DFT results

Compound; System; Theory; Remark; Result
gas-phase dissociative electron attachment e⁻ + GeMe2(vinyl) → GeMe(vinyl)⁻ + CH3; -; ωB97M-V//ωB97X-D3(BJ); not checked against measurements; E_th (thermochemical, 0 K) 1.25 eV
gas-phase dissociation Mo(allyl)⁻ → Mo + allyl⁻; -; ωB97M-V//ωB97X-D3(BJ); "not checked against measurements; a ground state's spin is unsure"; dissociation energy (T = 0 K) 1.85 eV
gas-phase electron-impact dissociative ionization e + As2H4 → AsH2AsH⁺ + H + 2e; parent molecule: diarsane; r²SCAN-D4//ωB97X-D3(BJ); -; E_th (thermochemical, 0 K) 11.19 eV
monoclinic hafnium oxide; B interstitial defect, charge -2, spin 1/2, about C1 symmetry, nucleus: O with 4 Hf at 2.12 to 2.27 Å, 2.64 Å from the atom with the most spin; HSE06; this charge is never the stable one; "¹⁷O isotropic hyperfine coupling constant -42.8 MHz; ¹⁷O anisotropic HFCC A_aniso (A∥ = A_iso + 2A_aniso) -9.00 MHz; oxygen-17 quadrupole coupling constant (QCC) 0.99 MHz; electric field gradient asymmetry parameter 0.56; spin density integrated over the atom's Voronoi cell 0.072 electrons; integrated s spin density inside the atomic PAW sphere 0.005 electrons"